Calculated properties

Within r2SCAN+rVV10, cubic HgK₂Te in Fm-3m, #225 is found to have a density of 4.90 g/cm³, an energy above competing phases of 3 meV/atom and a cohesive energy of 2.17 eV/atom.